Computed values

formula, symmetry, theory, result
MgZn3O4, Cm, Boltzmann equation in r2SCAN, "share of the lattice thermal conductivity that is tunnelling between modes at 300 K by the Boltzmann equation in r2SCAN 0.63 %; ratio of the best direction's lattice thermal conductivity to the worst's at 300 K by the Boltzmann equation in r2SCAN 1.21; lattice thermal conductivity in its worst direction at 300 K by the Boltzmann equation in r2SCAN 26.24 W/(m K); mean width of the phonons, as a share of their frequency, at 300 K by the Boltzmann equation in r2SCAN 0.92 %; mean lattice thermal conductivity in r2SCAN at 300 K 28.22 W/(m K)"
ordered Mg0.5Hg0.25Cd0.25Se, I-42m, Boltzmann equation in r2SCAN+rVV10, "share of the lattice thermal conductivity that is tunnelling between modes at 300 K by the Boltzmann equation in r2SCAN 6.00 %; ratio of the best direction's lattice thermal conductivity to the worst's at 300 K by the Boltzmann equation in r2SCAN 1.72; lattice thermal conductivity in its worst direction at 300 K by the Boltzmann equation in r2SCAN 1.28 W/(m K); mean width of the phonons, as a share of their frequency, at 300 K by the Boltzmann equation in r2SCAN 2.50 %; mean lattice thermal conductivity in r2SCAN with dispersion forces at 300 K 1.9 W/(m K)"